Q: What does r2SCAN+rVV10 give for trigonal Cd₃MgS₃Te (space group P3m1, trigonal)?
A: The shear modulus of elasticity is 15 GPa and the Young's modulus (Y) is 42 GPa.

Q: What does DFT (r2SCAN) give for tetragonal FeMn₂Rh₃Sb₂ (space group P-4m2, tetragonal)?
A: The shear modulus of elasticity is 73 GPa and the Young's modulus (Y) is 193 GPa.

Task: estimate the DFT-PBEsol result for tetragonal PbPt₄ (space group P4/m, tetragonal).
Answer: shear modulus of elasticity 43 GPa and Young's modulus (Y) 121 GPa

Q: What does DFT (r2SCAN) give for cubic Co₂Lu₂O₇ (space group Fd-3m, cubic)?
A: The shear modulus of elasticity is 100 GPa and the Young's modulus (Y) is 260 GPa.

Task: estimate the DFT (r2SCAN) result for monoclinic hafnium carbonate (space group P2₁/c, monoclinic).
Answer: shear modulus of elasticity 19 GPa and Young's modulus (Y) 46 GPa

Q: What does r2SCAN+rVV10 give for ZrPtSn (space group F-43m)?
A: The shear modulus of elasticity is 72 GPa and the Young's modulus (Y) is 186 GPa.

Task: estimate the DFT (r2SCAN) result for cubic Ca₃Pb₁₃Pd₄ (space group Pm-3n, cubic).
Answer: shear modulus of elasticity 14 GPa and Young's modulus (Y) 38 GPa

Q: What does DFT (r2SCAN) give for cubic Co₄Fe₃Si (space group Im-3m, cubic)?
A: The shear modulus of elasticity is 120 GPa and the Young's modulus (Y) is 302 GPa.

Q: What does r2SCAN+rVV10 give for trigonal As₈Bi₁₅MoS₁₂ (space group P3m1, trigonal)?
A: The shear modulus of elasticity is 26 GPa and the Young's modulus (Y) is 65 GPa.

Task: estimate the r2SCAN+rVV10 result for monoclinic Al₂BeO₆Si (space group C2, monoclinic).
Answer: shear modulus of elasticity 143 GPa and Young's modulus (Y) 351 GPa

Q: What does DFT (r2SCAN) give for hexagonal HfMn₆Sn₆ (space group P6/mmm, hexagonal)?
A: The shear modulus of elasticity is 52 GPa and the Young's modulus (Y) is 123 GPa.

Task: estimate the DFT (r2SCAN) result for Gd12Al17Si3O45N3 (space group P1).
Answer: shear modulus of elasticity 110 GPa and Young's modulus (Y) 275 GPa

Q: What does DFT (r2SCAN) give for Zr4W3Re5 (space group R-3m)?
A: The shear modulus of elasticity is 71 GPa and the Young's modulus (Y) is 195 GPa.

Q: What does r2SCAN+rVV10 give for Mg3CTe (space group Pm-3m)?
A: The shear modulus of elasticity is 60 GPa and the Young's modulus (Y) is 142 GPa.

Q: What does r2SCAN+rVV10 give for Al3SbBr6 (space group P63)?
A: The shear modulus of elasticity is 5 GPa and the Young's modulus (Y) is 14 GPa.

Q: What does DFT (r2SCAN) give for tetragonal C₇Hf₇O₂Sr₂ (space group I4/mmm, tetragonal)?
A: The shear modulus of elasticity is 110 GPa and the Young's modulus (Y) is 261 GPa.

Q: What does DFT (r2SCAN) give for rhombohedral Co₃RuSn₆Te₆ (space group R-3, rhombohedral)?
A: The shear modulus of elasticity is 48 GPa and the Young's modulus (Y) is 121 GPa.

Task: estimate the r2SCAN+U result for Sr2MgCrO6 (space group Fm-3m).
Answer: shear modulus of elasticity 84 GPa and Young's modulus (Y) 212 GPa

Task: estimate the r2SCAN+rVV10 result for tetragonal AgMg₂RhSb₂ (space group P-42m, tetragonal).
Answer: shear modulus of elasticity 29 GPa and Young's modulus (Y) 77 GPa

Q: What does r2SCAN+rVV10 give for tetragonal AlIn₂N₃ (space group I-4m2, tetragonal)?
A: The shear modulus of elasticity is 71 GPa and the Young's modulus (Y) is 187 GPa.

Task: estimate the DFT (r2SCAN) result for tetragonal AsGeHf (space group P4/nmm, tetragonal).
Answer: shear modulus of elasticity 72 GPa and Young's modulus (Y) 181 GPa

Task: estimate the DFT (r2SCAN) result for BeSiP2 (space group I-42d).
Answer: shear modulus of elasticity 76 GPa and Young's modulus (Y) 183 GPa

Task: estimate the DFT (r2SCAN) result for CaCo7Si3 (space group I4/mmm).
Answer: shear modulus of elasticity 89 GPa and Young's modulus (Y) 223 GPa

Q: What does DFT (r2SCAN) give for trigonal titanium(IV) nitride (space group P-3m1, trigonal)?
A: The shear modulus of elasticity is 167 GPa and the Young's modulus (Y) is 417 GPa.